Simulation summary

Q: What does PBEsol give for a (11-20)-oriented α-LiAlO2 surface (space group R-3m) (8.4 Å film)?
A: The calculated band-gap energy is 3.57 eV.